Relaxed structures from a DFT study of interstitial H near the interface of SiO2 on Si(111)

They can include metastable forms and reference structures, such as a clean host or a free molecule. Learned potentials proposed many of the starting structures, and made any amorphous part.

A periodic cell (H7O85Si182, charge -1), relaxed in r2SCAN:
274
Lattice="11.5491 0 0 0 13.3358 0 -0.2515 0.7446 30.4363" pbc="T T T"
Si 7.582 0.195 0.648
Si 9.531 3.626 0.611
Si 9.582 10.276 0.647
Si 11.43 0.295 0.669
Si 1.944 3.464 0.736
Si 0.021 6.904 0.714
Si 3.741 6.93 0.698
Si 1.84 10.283 0.697
Si 5.592 10.343 0.67
Si 3.763 0.399 0.766
Si 5.664 3.603 0.808
Si 7.607 6.855 0.829
Si 7.581 9.176 1.315
Si 7.627 2.458 1.401
Si 11.454 2.509 1.449
Si 1.833 12.527 1.42
Si 1.885 5.728 1.475
Si 9.599 5.821 1.49
Si 11.478 9.144 1.465
Si 3.74 9.152 1.487
Si 5.647 12.526 1.507
Si 9.53 12.484 1.458
Si 5.645 5.824 1.561
Si 3.807 2.507 1.743
Si 7.605 9.169 3.723
Si 7.627 2.475 3.788
Si 11.462 2.498 3.822
Si 1.86 5.784 3.838
Si 9.573 5.818 3.84
Si 3.759 9.158 3.836
Si 11.461 9.152 3.817
Si 1.833 12.506 3.798
Si 9.534 12.49 3.816
Si 5.67 5.83 3.894
Si 5.671 12.504 3.858
Si 3.778 2.494 4.033
Si 9.54 1.376 4.608
Si 7.625 4.706 4.591
Si 11.477 4.704 4.643
Si 1.833 8.028 4.592
Si 5.699 8.07 4.608
Si 9.519 8.058 4.585
Si 3.741 11.385 4.624
Si 7.606 11.37 4.588
Si 11.461 11.381 4.598
Si 1.813 1.368 4.659
Si 5.725 1.372 4.676
Si 3.764 4.728 4.717
Si 1.836 8.045 6.944
Si 1.821 1.368 7.016
Si 5.712 1.371 7.018
Si 9.539 1.377 6.97
Si 3.766 4.724 7.043
Si 7.624 4.718 6.953
Si 11.473 4.714 6.991
Si 5.699 8.067 6.965
Si 9.529 8.057 6.958
Si 3.753 11.385 6.987
Si 7.617 11.369 6.954
Si 11.458 11.382 6.96
Si 9.538 3.604 7.749
Si 11.462 6.948 7.747
Si 3.763 6.962 7.748
Si 7.628 0.245 7.768
Si 3.764 0.27 7.79
Si 11.441 0.253 7.788
Si 1.835 3.598 7.789
Si 5.71 3.606 7.764
Si 7.609 6.942 7.76
Si 1.822 10.26 7.752
Si 5.687 10.281 7.767
Si 9.538 10.274 7.77
Si 11.438 0.254 10.147
Si 1.838 3.605 10.136
Si 5.716 3.609 10.108
Si 9.54 3.612 10.098
Si 7.608 6.95 10.127
Si -0.073 6.953 10.107
Si 3.759 6.958 10.087
Si 1.818 10.256 10.11
Si 5.691 10.279 10.128
Si 9.542 10.281 10.142
Si 7.621 13.581 10.119
Si 3.766 0.273 10.158
Si 3.786 2.525 10.898
Si 7.634 2.468 10.878
Si 11.446 2.491 10.89
Si 1.854 5.837 10.898
Si 5.658 5.834 10.878
Si 9.551 5.845 10.87
Si 3.753 9.168 10.888
Si 7.618 9.176 10.928
Si 1.824 12.471 10.896
Si 5.695 12.491 10.941
Si 11.448 9.155 10.955
Si 9.514 12.491 10.982
Si -0.097 2.497 13.233
Si 7.65 2.468 13.223
Si 3.803 2.552 13.247
Si 5.636 5.832 13.226
Si 9.565 5.848 13.213
Si 3.75 9.163 13.234
Si 1.819 12.456 13.244
Si 1.87 5.839 13.257
Si 11.437 9.145 13.337
Si 7.627 9.18 13.295
Si 5.696 12.492 13.309
Si 9.492 12.513 13.363
Si 7.603 4.727 13.825
Si 1.869 1.384 13.859
Si 5.707 1.409 14.023
Si -0.057 4.724 13.99
Si 5.682 8.058 13.977
Si 3.754 11.366 14.039
Si 1.852 8.047 14.075
Si 9.498 8.018 14.142
Si 11.418 11.387 14.091
Si 9.558 1.419 14.157
Si 3.748 4.742 14.189
Si 7.579 11.369 14.214
Si 1.913 1.356 16.145
Si 7.595 4.695 16.103
Si -0.026 4.734 16.323
Si 5.696 8.04 16.303
Si 5.71 1.414 16.365
Si 1.849 8.039 16.436
Si 3.729 11.343 16.389
Si 9.469 7.933 16.538
Si 11.365 11.389 16.452
Si 9.587 1.496 16.564
Si 3.747 4.741 16.649
Si 7.543 11.351 16.645
Si 3.792 13.586 17.026
Si 5.786 3.645 17.136
Si 9.513 3.857 17.121
Si 1.753 10.281 17.122
Si 0.04 13.66 17.1
Si 1.776 3.468 17.155
Si 7.454 6.761 17.176
Si -0.063 6.914 17.211
Si 7.615 13.675 17.202
Si 3.836 7.062 17.329
Si 5.55 10.158 17.302
Si 9.488 10.159 17.31
O 9.364 4.599 18.538
H 3.76 13.615 18.505
O 0.541 0.478 18.678
O 1.467 3.024 18.735
O 6.189 3.833 18.724
O 6.957 6.413 18.724
O 7.443 0.571 18.829
O 1.66 10.311 18.756
O 4.126 7.449 18.931
O 5.243 9.852 18.918
O 9.58 9.947 18.956
Si 0.255 6.755 19.545
Si 1.223 1.652 19.57
Si 6.657 5.091 19.661
H 1.461 5.91 19.729
Si 4.538 8.721 19.884
H 10.179 3.295 20.139
O 0.633 8.262 20.124
O 8.041 11.711 20.064
O 2.622 1.157 20.218
O 10.509 6.074 20.232
Si 1.615 9.555 20.181
Si 8.074 13.32 20.182
Si 9.603 4.636 20.321
O 9.569 0.539 20.392
Si 8.92 10.39 20.364
O 7.95 4.768 20.54
O 5.352 5.327 20.634
O 3.151 9.206 20.564
O 0.26 1.873 20.835
O 7.979 9.252 21.006
O 5.543 8.458 21.152
O 1.103 10.659 21.244
O 7.224 13.765 21.449
Si 10.664 0.957 21.508
O 10.047 10.712 21.451
O 4.799 1.406 21.555
Si 3.198 1.492 21.683
O 9.875 4.539 22.039
Si 6.743 9.122 22.042
Si -0.135 11.301 22.044
O 11.348 12.912 22.007
O 2.745 2.976 22.154
Si 5.228 5.48 22.238
Si 6.036 0.848 22.412
O 1.417 6.597 22.504
O 6.669 6.071 22.646
O 6.327 10.58 22.616
O 10.058 1.882 22.692
H 0.496 6.399 22.702
O 3.974 6.41 22.738
O 2.649 13.778 22.805
O 5.165 4.071 23.038
Si 10.413 3.453 23.051
O 0.458 3.543 23.257
O 5.535 12.928 23.272
O 6.597 1.936 23.448
O 7.19 8.362 23.426
Si 2.012 3.396 23.547
Si 2.582 6.274 23.58
O -0.02 10.846 23.578
Si 6.032 11.534 23.876
Si 7.093 6.84 23.978
Si 6.008 3.255 24.138
O 2.554 4.771 24.157
Si 2.272 0.685 24.37
O 9.828 3.83 24.523
O 8.472 6.257 24.632
O 0.754 13.575 24.647
O 2.339 2.266 24.658
O 7.252 4.023 24.787
O 4.821 11.005 24.803
O 7.322 11.759 24.85
O 2.351 7.168 24.933
O 2.288 10.852 24.945
H 9.856 13.08 24.87
O 5.849 6.595 25.022
Si 0.7 10.583 24.981
Si 8.658 4.711 25.158
O 0.542 9.03 25.327
O 3.313 13.22 25.314
O 5.014 2.884 25.362
Si 3.541 11.637 25.563
Si 11.11 13.071 25.618
Si 1.465 7.927 26.049
O 0.018 11.569 26.073
Si 7.536 11.978 26.441
Si 5.76 6.281 26.608
O 8.925 4.693 26.759
O 7.523 13.543 26.842
O 10.95 0.678 26.913
Si 5.101 3.28 26.922
O 0.357 7.115 26.947
O 8.938 11.29 26.881
O 5.827 4.726 27.039
O 7.039 7.086 27.142
O 2.477 8.58 27.143
O 4.376 6.809 27.224
O 3.754 11.44 27.162
O 6.365 11.252 27.259
O 3.648 3.352 27.605
O 5.928 2.145 27.712
O 10.907 3.198 27.806
O 10.644 9.376 27.793
O 1.554 1.82 27.891
O 8.503 2.375 27.923
Si 7.291 1.337 27.974
Si -0.046 1.703 28.014
Si 9.381 3.719 27.958
Si 3.759 8.076 27.989
O 4.884 9.23 28.042
Si 5.01 10.837 27.991
O 9.478 7.06 28.084
Si 10.923 7.784 28.056
Si 9.326 10.282 28.082
Si 7.982 7.636 28.291
O 8.087 9.25 28.29
Si 2.682 2.658 28.682
O 9.216 4.448 29.396
O 9.493 11.141 29.44
O 11.091 1.105 29.463
O 0.024 7.607 29.521
O 3.364 7.657 29.491
O 5.055 11.378 29.505
O 7.243 14.021 29.453
O 3.493 1.584 29.603
O 1.975 3.829 29.578
H 1.599 10.989 29.64
O 7.284 7.201 29.667
H 5.253 4.357 29.763

A periodic cell (H7O85Si182, charge -1), relaxed in r2SCAN:
274
Lattice="11.5491 0 0 0 13.3358 0 -0.2515 0.7446 30.4363" pbc="T T T"
Si 9.545 3.615 0.544
Si 7.603 0.191 0.62
Si 11.435 0.274 0.671
Si 3.784 0.38 0.746
Si 1.965 3.44 0.699
Si 0.031 6.892 0.715
Si 3.753 6.919 0.705
Si 9.583 10.248 0.669
Si 1.853 10.262 0.708
Si 5.595 10.32 0.722
Si 5.676 3.59 0.791
Si 7.614 6.84 0.836
Si 7.587 9.153 1.346
Si 7.646 2.452 1.372
Si 11.466 2.5 1.414
Si 1.85 12.513 1.407
Si 1.897 5.705 1.461
Si 9.61 5.798 1.469
Si 3.742 9.13 1.523
Si 11.491 9.126 1.479
Si 5.671 12.519 1.502
Si 9.536 12.465 1.456
Si 5.654 5.805 1.563
Si 3.821 2.489 1.724
Si 7.615 9.149 3.747
Si 7.645 2.464 3.766
Si 11.475 2.488 3.796
Si 1.873 5.764 3.83
Si 9.586 5.796 3.825
Si 11.476 9.133 3.83
Si 1.848 12.491 3.787
Si 9.544 12.474 3.813
Si 5.681 5.811 3.896
Si 3.767 9.137 3.864
Si 5.689 12.496 3.853
Si 3.791 2.479 4.018
Si 1.825 1.355 4.643
Si 9.555 1.364 4.595
Si 7.64 4.689 4.585
Si 11.489 4.687 4.634
Si 1.844 8.002 4.609
Si 5.709 8.047 4.625
Si 9.533 8.034 4.589
Si 3.757 11.375 4.621
Si 7.618 11.357 4.593
Si 11.476 11.368 4.593
Si 5.742 1.364 4.666
Si 3.776 4.709 4.715
Si 7.641 4.7 6.949
Si 1.834 1.353 7.003
Si 5.729 1.359 7.01
Si 9.555 1.364 6.96
Si 3.781 4.705 7.043
Si 11.486 4.697 6.984
Si 1.853 8.018 6.963
Si 5.713 8.044 6.981
Si 9.546 8.035 6.962
Si 3.768 11.371 6.983
Si 7.631 11.357 6.958
Si 11.473 11.367 6.955
Si 9.553 3.588 7.748
Si 1.836 10.243 7.746
Si 7.644 0.236 7.768
Si 11.456 0.24 7.782
Si 3.778 0.257 7.78
Si 1.846 3.581 7.783
Si 5.727 3.59 7.764
Si 3.782 6.935 7.775
Si 7.627 6.92 7.768
Si 11.475 6.925 7.758
Si 5.702 10.265 7.766
Si 9.554 10.256 7.762
Si 3.78 0.259 10.148
Si 1.85 3.587 10.13
Si 5.737 3.59 10.109
Si 9.557 3.596 10.099
Si -0.059 6.931 10.119
Si 3.786 6.927 10.123
Si 7.631 6.927 10.136
Si 1.833 10.239 10.103
Si 5.708 10.264 10.125
Si 9.559 10.263 10.132
Si 7.637 13.572 10.122
Si 11.453 13.576 10.143
Si -0.088 2.476 10.894
Si 3.799 2.51 10.885
Si 7.654 2.459 10.892
Si 1.864 5.811 10.914
Si 5.698 5.802 10.915
Si 9.569 5.822 10.893
Si 3.768 9.153 10.88
Si 7.636 9.158 10.92
Si 1.839 12.455 10.888
Si 5.71 12.477 10.934
Si -0.086 9.139 10.951
Si 9.53 12.471 10.972
Si -0.084 2.478 13.239
Si 3.815 2.538 13.23
Si 7.673 2.454 13.241
Si 9.591 5.831 13.242
Si 3.765 9.153 13.222
Si 1.832 12.441 13.235
Si 1.881 5.812 13.277
Si 5.697 5.793 13.275
Si -0.096 9.135 13.332
Si 7.644 9.171 13.285
Si 5.712 12.481 13.301
Si 9.503 12.48 13.35
Si 1.886 1.368 13.852
Si 7.674 4.69 13.941
Si 5.714 1.402 14.008
Si -0.048 4.695 14.038
Si 5.698 8.044 13.951
Si 3.769 11.358 14.033
Si 9.576 1.377 14.146
Si 1.868 8.032 14.057
Si 9.514 8.014 14.144
Si -0.116 11.373 14.091
Si 3.774 4.725 14.181
Si 7.588 11.352 14.215
Si 1.932 1.343 16.137
Si 5.728 1.407 16.34
Si 7.711 4.656 16.254
Si 5.695 8.049 16.266
Si -0.009 4.704 16.389
Si 1.883 8.035 16.412
Si 3.742 11.345 16.382
Si 9.6 1.385 16.546
Si 9.482 7.964 16.543
Si 11.376 11.371 16.454
Si 3.786 4.733 16.625
Si 7.551 11.344 16.643
Si 3.811 13.591 17.027
Si 5.811 3.632 17.142
Si 7.455 6.795 17.149
Si 1.768 10.273 17.108
Si 0.081 13.63 17.107
Si 1.838 3.449 17.165
Si -0.041 6.926 17.172
Si 7.586 13.644 17.226
Si 9.627 3.66 17.251
Si 3.856 7.049 17.308
Si 5.562 10.161 17.286
Si 9.486 10.181 17.346
H 3.767 13.637 18.506
O 0.589 0.473 18.676
O 1.596 2.993 18.748
O 6.142 3.884 18.744
O 6.905 6.48 18.694
O 1.661 10.292 18.74
O 7.294 0.65 18.776
O 9.762 3.9 18.885
O 4.129 7.436 18.912
O 5.223 9.847 18.889
O 9.534 9.971 18.979
Si 0.181 6.81 19.501
Si 1.255 1.642 19.589
Si 6.571 5.175 19.632
H 1.23 5.822 19.846
O 8.123 11.979 19.819
Si 4.538 8.718 19.863
O 10.277 6.259 20.054
O 0.62 8.262 20.124
Si 9.532 4.81 20.219
Si 1.615 9.552 20.17
O 2.595 1.083 20.302
Si 8.854 10.664 20.307
Si 7.952 13.687 20.287
O 7.942 4.932 20.441
O 9.603 13.832 20.441
O 3.144 9.179 20.545
H 7.693 1.818 20.644
O 5.321 5.385 20.65
O 0.206 1.956 20.764
O 7.876 9.574 21.02
O 5.551 8.475 21.123
O 1.103 10.632 21.24
O 10.029 10.87 21.399
Si 10.712 0.93 21.483
O 4.83 1.258 21.589
O 10.121 4.159 21.552
Si 3.24 1.407 21.743
O 7.123 13.183 21.656
Si 6.675 9.255 22.032
Si -0.124 11.339 22.008
O -0.026 12.949 21.969
O 2.824 2.916 22.194
Si 5.238 5.495 22.261
Si 6.066 0.704 22.479
O 1.435 6.684 22.566
O 6.68 6.095 22.651
O 6.064 10.595 22.701
O 10.172 1.807 22.754
O 3.99 6.422 22.762
Si 10.517 3.388 22.899
H 0.596 6.993 22.912
O 2.666 13.746 22.898
O 5.205 4.066 23.017
O 0.521 3.595 23.199
O 6.694 1.931 23.331
O 7.19 8.431 23.364
Si 2.061 3.39 23.548
O -0.03 10.843 23.541
Si 2.608 6.297 23.618
O 5.447 13.013 23.567
Si 7.067 6.933 23.956
Si 5.924 11.544 23.989
Si 6.07 3.205 24.071
O 2.597 4.775 24.143
O 9.795 4.061 24.172
Si 2.236 0.687 24.44
O 8.438 6.338 24.619
O 2.292 2.278 24.698
O 7.279 4.021 24.749
O 0.71 13.579 24.675
O 7.278 11.66 24.896
H 9.799 13.097 24.866
Si 8.668 4.771 25.047
O 5.83 6.692 25.008
O 2.369 7.155 24.986
Si 0.655 10.578 24.961
O 2.235 10.879 25.007
O 4.756 11.005 24.966
O 5.074 2.787 25.287
O 0.538 9.01 25.292
O 3.227 13.242 25.453
Si 11.052 13.057 25.615
Si 3.465 11.658 25.679
O -0.073 11.537 26.044
Si 1.46 7.938 26.067
Si 7.504 11.971 26.465
O 9.063 4.662 26.619
Si 5.732 6.28 26.574
Si 5.088 3.231 26.84
O 7.522 13.554 26.802
O 5.759 4.706 26.923
O 0.349 7.118 26.95
O 8.906 11.296 26.918
O 10.913 13.975 26.932
O 4.368 6.815 27.227
O 7.045 6.99 27.156
O 2.463 8.595 27.166
O 6.328 11.324 27.342
O 3.679 11.449 27.278
O 3.627 3.273 27.515
O 5.928 2.152 27.692
O 8.497 2.405 27.827
O 10.936 3.164 27.791
O 10.62 9.363 27.784
Si 7.301 1.352 27.931
O 1.551 1.748 27.911
Si 9.418 3.716 27.881
Si -0.051 1.658 28.02
Si 3.76 8.087 27.992
O 4.89 9.234 28.024
Si 4.977 10.846 28.039
O 9.474 7.037 28.095
Si 10.911 7.777 28.06
Si 9.297 10.258 28.085
O 8.058 9.218 28.246
Si 7.97 7.604 28.286
Si 2.698 2.612 28.647
O 9.225 4.445 29.323
O 7.287 14.051 29.42
O 11.064 1.079 29.468
O 2.014 3.803 29.541
O 0.024 7.611 29.52
O 3.378 7.672 29.499
O 9.47 11.083 29.461
O 3.53 1.565 29.582
O 5.023 11.337 29.567
H 5.261 4.357 29.746
O 7.276 7.199 29.673
H 1.621 10.947 29.653

A periodic cell (H7O85Si182, charge +1), relaxed in r2SCAN:
274
Lattice="11.5491 0 0 0 13.3358 0 -0.2515 0.7446 30.4363" pbc="T T T"
Si 9.537 3.618 0.57
Si 7.628 0.178 0.669
Si 11.437 0.267 0.696
Si 0.019 6.899 0.713
Si 3.748 6.921 0.723
Si 9.576 10.249 0.663
Si 1.848 10.265 0.714
Si 5.591 10.333 0.683
Si 3.775 0.371 0.797
Si 1.938 3.433 0.751
Si 5.668 3.587 0.811
Si 7.6 6.848 0.828
Si 7.578 9.161 1.336
Si 7.642 2.45 1.385
Si 11.446 2.491 1.448
Si 1.846 12.504 1.441
Si 1.886 5.709 1.464
Si 9.6 5.807 1.466
Si 3.747 9.14 1.512
Si 11.486 9.13 1.478
Si 5.676 12.515 1.51
Si 9.552 12.451 1.494
Si 5.652 5.805 1.57
Si 3.815 2.491 1.749
Si 7.623 9.15 3.742
Si 7.654 2.461 3.777
Si 11.476 2.48 3.82
Si 1.879 5.765 3.831
Si 9.591 5.798 3.823
Si 11.486 9.131 3.831
Si 1.857 12.485 3.813
Si 9.565 12.463 3.842
Si 5.691 5.81 3.901
Si 3.783 9.14 3.857
Si 5.705 12.49 3.86
Si 3.801 2.479 4.039
Si 9.561 1.355 4.607
Si 7.65 4.688 4.585
Si 11.495 4.687 4.631
Si 1.86 8.002 4.603
Si 5.721 8.046 4.62
Si 9.542 8.034 4.584
Si 3.776 11.372 4.624
Si 7.632 11.351 4.601
Si 11.493 11.356 4.615
Si 1.835 1.352 4.654
Si 5.753 1.359 4.671
Si 3.785 4.712 4.717
Si 7.661 4.697 6.947
Si 1.854 1.349 7.01
Si 5.75 1.356 7.014
Si 9.572 1.355 6.966
Si -0.043 4.693 6.979
Si 3.801 4.705 7.046
Si 1.879 8.013 6.961
Si 5.735 8.04 6.978
Si 9.566 8.03 6.959
Si -0.047 11.355 6.972
Si 3.8 11.368 6.981
Si 7.654 11.351 6.964
Si 9.574 3.581 7.736
Si -0.051 6.919 7.749
Si 1.878 10.236 7.74
Si 7.663 0.232 7.771
Si 11.477 0.233 7.78
Si 3.801 0.254 7.777
Si 1.867 3.58 7.778
Si 5.748 3.59 7.761
Si 3.809 6.932 7.78
Si 7.648 6.915 7.763
Si 9.577 10.248 7.762
Si 5.728 10.256 7.764
Si 3.811 0.254 10.142
Si 1.881 3.583 10.124
Si 5.766 3.592 10.107
Si 9.588 3.584 10.082
Si -0.024 6.918 10.111
Si 3.825 6.922 10.131
Si 7.66 6.919 10.133
Si 1.899 10.234 10.092
Si 5.748 10.253 10.121
Si 9.594 10.254 10.129
Si -0.066 13.566 10.136
Si 7.663 13.568 10.124
Si -0.057 2.467 10.877
Si 3.832 2.506 10.875
Si 7.684 2.463 10.882
Si 1.902 5.804 10.91
Si 5.737 5.797 10.93
Si 9.596 5.803 10.871
Si -0.024 9.138 10.898
Si 3.824 9.141 10.903
Si 7.673 9.147 10.918
Si 1.873 12.448 10.874
Si 5.737 12.466 10.921
Si 9.559 12.465 10.958
Si 7.709 2.444 13.235
Si -0.044 2.464 13.218
Si 3.853 2.532 13.218
Si 9.635 5.794 13.221
Si 1.873 12.432 13.218
Si 1.928 5.804 13.273
Si 5.739 5.782 13.302
Si 0.019 9.149 13.258
Si 3.849 9.139 13.255
Si 7.699 9.162 13.285
Si 5.741 12.463 13.282
Si 9.54 12.471 13.331
Si 1.927 1.358 13.828
Si 5.75 1.381 13.976
Si -0.002 4.678 14.013
Si 7.711 4.676 13.972
Si 5.785 8.018 14.03
Si 9.637 8.016 13.991
Si 3.804 11.354 14.041
Si 9.614 1.368 14.12
Si 1.943 8.021 14.058
Si -0.078 11.365 14.06
Si 3.812 4.71 14.188
Si 7.622 11.347 14.191
Si 1.942 1.358 16.107
Si 5.739 1.394 16.3
Si 7.741 4.513 16.325
Si 0.023 4.693 16.357
Si 1.963 8.052 16.416
Si 9.838 8.061 16.351
Si 5.581 8.154 16.354
Si 3.701 11.415 16.386
Si 11.391 11.361 16.42
Si 9.636 1.358 16.516
Si 3.792 4.727 16.634
Si 7.528 11.317 16.612
Si 8.086 6.703 16.857
Si 3.806 13.64 17.038
Si 1.84 3.441 17.15
Si 1.773 10.284 17.125
Si 0.106 13.606 17.06
Si 5.765 3.577 17.198
Si 0.116 6.886 17.179
Si 7.611 13.632 17.172
Si 9.705 3.607 17.267
O 6.836 7.57 17.341
Si 5.476 10.25 17.324
Si 9.493 10.191 17.309
Si 3.856 7.017 17.355
H 3.786 13.703 18.517
O 0.58 13.765 18.637
O 1.525 2.993 18.719
O 7.375 0.527 18.787
O 5.985 3.536 18.817
O 1.65 10.318 18.753
O 9.754 3.862 18.902
O 5.178 9.866 18.923
O 9.519 9.897 18.937
O 4.204 7.376 18.952
Si 1.186 1.633 19.541
Si 0.148 6.829 19.527
O 7.769 5.189 19.949
Si 4.525 8.698 19.881
H 1.163 5.848 19.973
O 10.203 6.291 19.983
O 7.937 11.649 20.037
Si 9.371 4.893 20.115
O 0.541 8.31 20.103
Si 7.989 13.258 20.143
Si 6.477 4.195 20.206
Si 1.593 9.558 20.173
O 2.516 1.106 20.28
O 9.51 13.754 20.296
Si 8.877 10.37 20.354
O 3.104 9.12 20.529
O 0.062 1.93 20.654
O 5.169 4.933 20.844
H 6.96 3.135 21.092
O 5.525 8.455 21.141
O 7.974 9.235 21.05
O 1.11 10.648 21.249
Si 10.598 0.899 21.385
O 10.04 10.755 21.382
O 7.171 13.771 21.401
O 4.748 1.437 21.54
O 9.694 4.223 21.54
Si 3.148 1.508 21.705
O -0.16 12.928 21.905
Si -0.14 11.314 22.011
O 2.691 3.013 22.106
Si 6.707 9.112 22.057
Si 5.99 0.854 22.386
Si 5.078 5.341 22.416
O 9.936 1.792 22.567
O 1.375 7.028 22.6
O 6.566 5.931 22.669
O 6.289 10.551 22.665
Si 10.283 3.372 22.79
O 3.88 6.377 22.775
O 0.313 3.534 22.938
O 2.615 13.829 22.853
H 0.653 7.517 23.002
O 5.491 12.924 23.217
O 6.56 1.94 23.421
Si 1.834 3.444 23.424
O 4.985 4.04 23.37
O 7.118 8.278 23.392
O -0.054 10.863 23.544
Si 2.476 6.395 23.613
Si 5.983 11.557 23.892
O 2.222 4.866 24.02
Si 6.995 6.779 23.973
O 9.686 3.923 24.171
Si 5.964 3.147 24.291
Si 2.174 0.758 24.4
O 2.135 2.364 24.596
O 8.391 6.225 24.597
O 0.668 13.591 24.643
O 4.754 11.094 24.823
O 7.217 3.943 24.892
O 7.273 11.802 24.854
H 9.777 13.104 24.878
O 5.769 6.564 25.028
O 2.369 7.169 25.037
Si 0.666 10.608 24.961
O 2.238 10.942 24.951
Si 8.627 4.686 25.099
O 0.563 9.037 25.271
O 3.224 13.32 25.361
O 5.071 2.633 25.528
Si 3.481 11.731 25.594
Si 11.033 13.069 25.625
O -0.068 11.556 26.043
Si 1.441 7.961 26.099
Si 7.482 12.025 26.451
O 9.098 4.646 26.641
Si 5.695 6.257 26.624
O 7.444 13.596 26.834
O 0.305 7.149 26.943
O 8.884 11.346 26.902
O 10.901 13.984 26.937
Si 5.084 3.213 27.039
O 5.737 4.696 27.027
O 7.012 7.013 27.136
O 4.335 6.829 27.244
O 2.428 8.62 27.202
O 3.705 11.504 27.185
O 6.311 11.296 27.258
O 3.603 3.296 27.637
O 8.504 2.402 27.837
O 10.946 3.154 27.834
O 10.584 9.389 27.761
O 1.547 1.723 27.918
O 5.933 2.186 27.942
Si 9.431 3.707 27.919
Si 7.311 1.355 28.018
Si -0.054 1.643 28.047
Si 3.734 8.105 28.012
O 4.849 9.265 28.012
Si 4.964 10.873 27.998
O 9.436 7.063 28.089
Si 10.87 7.806 28.06
Si 9.264 10.29 28.069
O 8.023 9.249 28.212
Si 7.934 7.635 28.272
Si 2.651 2.588 28.717
O 9.224 4.447 29.348
O 11.068 1.053 29.49
O -0.009 7.641 29.515
O 3.374 7.683 29.518
O 9.444 11.098 29.454
O 5.031 11.378 29.523
O 7.389 13.996 29.472
O 3.485 1.532 29.63
O 1.937 3.76 29.598
O 7.242 7.232 29.659
H 1.617 10.971 29.658
H 5.247 4.36 29.768
